Calculated properties

Formula  Symmetry  Case  Functional  Remark  Energy relative to the Imm2 order [meV/atom]
GaAl2P3  Cm  -  PBE  -  -0.280
SnSi2Ge3  Cm  Cm ordering  B3LYP  doubtful: it includes the strain energy of another functional's geometry  13.81
GeSc2Se2Te2  P1  -  PBE  doubtful: it includes the strain energy of another functional's geometry  31.90
BaSrTi2O6  Amm2  -  PBE0  doubtful: it includes the strain energy of another functional's geometry  -5.681
In2GaAs3  Cm  Cm order  HSEsol  doubtful: it includes the strain energy of another functional's geometry  6.303
Cd2ZnTe3  Cm  Cm order  revPBE+D3(BJ)  doubtful: it includes the strain energy of another functional's geometry  4.933
Pb3S2Se  Cmmm  -  PBEsol  doubtful: it includes the strain energy of another functional's geometry  0.189
Cd3SSe2  Cm  -  SevenNet-0 (machine-learned potential)  -  1.666
BaPbTiSnO6  Ama2  -  PBE  -  0.510
Ga2AlAs3  Cc  -  r2SCAN  doubtful: it includes the strain energy of another functional's geometry  -0.013
In2GaN3  Cm  -  PBEsol  -  15.55
NaLaZr2O6  Pmma  Pmma order with 33% unlike pairs  r2SCAN  -  -27.13
Fe3CoB4  C222  -  PBE  doubtful: it includes the strain energy of another functional's geometry  10.82
LuYAl2O6  Pmma  Pmma chemical order, 33% hetero-pairs  SevenNet-l3i5 (machine-learned potential)  -  1.196
In2Ga2AlN5  C222  -  PBE+D3  doubtful: it includes the strain energy of another functional's geometry  -0.480
Al3P2As  Cc  -  optB86b-vdW  doubtful: it includes the strain energy of another functional's geometry  -0.408